r2SCAN+rVV10 run on La2O2(CN2) in P-3m1 finished: formation energy per atom = -2.37 eV atom⁻¹
HSE06 run on Mg6MnO8 in Cmcm finished: formation energy per atom = -2.59 eV atom⁻¹
r2SCAN+rVV10 run on Rb3Al2Si2 in I4/mmm finished: formation energy per atom = -0.07 eV atom⁻¹
r2SCAN+rVV10 run on Li2VF6 in R-3 finished: formation energy per atom = -3.17 eV atom⁻¹
r2SCAN run on Sc4TiN5 in I4/mmm finished: formation energy per atom = -2.12 eV atom⁻¹
r2SCAN+rVV10 run on Sr2Mg3Se5 in P2/m finished: formation energy per atom = -1.76 eV atom⁻¹
r2SCAN run on SrSnTe2 in P4/mmm finished: formation energy per atom = -1.12 eV atom⁻¹
r2SCAN+rVV10 run on Ba4AgSc2O7Br2 in I4mm finished: formation energy per atom = -2.89 eV atom⁻¹
r2SCAN+rVV10 run on Cs3TeF in Pm-3m finished: formation energy per atom = -1.97 eV atom⁻¹
r2SCAN run on AcNi2As2 in I4/mmm finished: formation energy per atom = -0.84 eV atom⁻¹
PBEsol run on CaLaRh2Al4 in P21/m finished: formation energy per atom = -0.72 eV atom⁻¹
r2SCAN run on CoScO3 in Ibca finished: formation energy per atom = -2.42 eV atom⁻¹
PBEsol run on ScNbN2 in R-3m finished: formation energy per atom = -1.72 eV atom⁻¹
r2SCAN run on Ti3TaN4 in Pm-3m finished: formation energy per atom = -1.73 eV atom⁻¹
r2SCAN+rVV10 run on K2PdSb2 in Cmcm finished: formation energy per atom = -0.45 eV atom⁻¹
r2SCAN+rVV10 run on CsVS3 in Immm finished: formation energy per atom = -1.13 eV atom⁻¹